Simulation summary

YVN2 in P63/mmc, no. 194 | MACE-MPA-0 (machine-learned potential) | G_VRH: 68.89 GPa | polycrystalline Young's modulus (Hill): 181.3 GPa | C11: 254.3 GPa | C12: 81.55 GPa | C13: 103.2 GPa | C33: 446.4 GPa
Ti2NbC2N in I4mm, neutral C interstitial, 30-atom cell | r2SCAN+SOC | D(E) averaged from about 0.4 eV below to about 0.4 eV above E_F: 0.332 states/eV per atom